Simulation summary

In2Ga2Sb3As (P3m1), -3% biaxial strain in the (0001) plane
functional: PBEsol
lowest optical phonon at the zone centre (negative if imaginary): 28.12 cm⁻¹

BeCdZn2S4 (R3m), +3% biaxial strain in the (0001) plane
functional: PBEsol
energy relative to the unstrained cell: 13.93 meV/atom
mean in-plane stress, positive in tension: 3.736 GPa

HgMgZnS3 (Cm, #8)
functional: HSE06
highest zone-centre vibration of the computed cell: 360.2 cm⁻¹
energy of mixing from HgZn2S3 and HgMg2S3 in the R3m structure: 3.987 meV/atom

Sc2TiZn6 (P6/mmm)
functional: WC
magnetic moment: 0.07 μB per atom

CaMgRh2N2 (Fmmm, #69)
functional: r2SCAN
lowest optical phonon at the zone centre (negative if imaginary): 69.93 cm⁻¹

Rb3LaCl6 (R-3, #148)
functional: HSE06
formation energy: -2.32 eV per atom

Sn4Zn2S3Se3 (P3m1, #156), using the Hg4Zn2S3Se3 cell parameters
functional: PET-OMAD-S (machine-learned potential)
remark: without LO-TO splitting
highest zone-center phonon: 397 cm⁻¹

Ca6Se3Te2S (C2/m, #12)
functional: HSE06
remark: doubtful: it includes the strain energy of another functional's geometry
energy of mixing from Ca2SeTe and Ca2SeS in the R-3m structure: 18.55 meV/atom

SnPb2Se3 (P-3m1, #164)
functional: SevenNet-l3i5 (machine-learned potential)
remark: without LO-TO splitting
highest zone-center phonon: 153 cm⁻¹

NaSbTi2O6 (C2/m)
functional: HSE06+BSE
binding energy of the lowest direct exciton: 0.468 eV
energy of the lowest bright exciton: 2.672 eV
refractive index at 589 nm with excitons: 2.529

Ba2LaZrO6 (C2/m, #12), -2.4% strain applied along the [010] axis
functional: MACE-MPA-0 (machine-learned potential)
remark: without LO-TO splitting
highest zone-center phonon: 633 cm⁻¹

ScNiAs (F-43m), -1.5% biaxial strain in the (001) plane
functional: r2SCAN
density: 6.197 g/cm³
mean distance to the nearest neighbour: 2.496 Å
shortest distance from As to its first shell of neighbours: 2.496 Å
longest distance from As to its first shell of neighbours: 2.496 Å
strain normal to the (001) plane: 1.142 %